formula; symmetry; system; theory; energy of formation [eV]
Sn₂Ge₁₃Si; No. 156; neutral Si on the Ge site (Si_{Ge}) (site 12 of 13), 48-atom supercell, elemental reference states; DFT (PBEsol); 0.1